Nb (Im-3m), (111) surface, 17.9 Å film by r²SCAN => work function 3.86 eV; vs experiment: work function 4.37 eV (single crystal, (111) face, recommended from several methods)